First-principles data

PBEsol run on LiCuBr2 (Pmn2_1), substitutional Cd on the Cu site (CdCu), 12.5% Cd finished: highest spin moment of any atom = 0.242 μB
r2SCAN+D3(BJ) run on Sr2ZrTiO6 (I4/m), neutral Sr vacancy, 40-atom cell finished: highest spin moment of any atom = 0.110 μB
HSE06 run on ScLaBiFeO6 (R3) (remark: not the ground state) finished: highest spin moment of any atom = 4.184 μB
PBE run on Ta3NbCr2N6 (P3) (remark: doubtful) finished: highest spin moment of any atom = 1.708 μB
rVV10 run on Ge2Sc2Te5 (P-3m1), neutral H interstitial (H_i), 36-atom cell (remark: doubtful) finished: highest spin moment of any atom = 0.584 μB
PBE run on ordered Ba0.5Sr0.5F2 (R-3m), substitutional K on the Ba site (KBa), 1 in 4 finished: highest spin moment of any atom = 0.109 μB
r2SCAN run on Cu2CoSnS4 (I-42m) finished: highest spin moment of any atom = 2.104 μB
AM05 run on Al6VGaO12 (R3) finished: highest spin moment of any atom = 1.769 μB
PBEsol run on LaCeBr6 (P-6) finished: highest spin moment of any atom = 0.955 μB
rSCAN run on chalcopyrite CuGaS2 (I-42d), neutral H interstitial, 32-atom cell finished: highest spin moment of any atom = 0.204 μB
PBEsol+U run on VCrO2Cl2 (Pmm2), 2D sheet, 2 layers finished: highest spin moment of any atom = 2.570 μB
PBEsol run on orthorhombic CoTe2, (010) facet, 12.6 Å film (remark: doubtful) finished: highest spin moment of any atom = 0.000 μB